According to DFT-r2SCAN, a neutral P vacancy in Nb4CoP (space group P4/mcc) (24-atom cell, from the pure elements) (remark: doubtful: it includes the strain energy of another functional's geometry) has an E_f of 3.07 eV. At the MACE-MPA-0 (machine-learned potential) level, Na2NbSbO6 (space group R3) shows a polycrystalline shear wave velocity of 2.799 km s⁻¹ and a Debye characteristic temperature from elastic data of 389.8 K.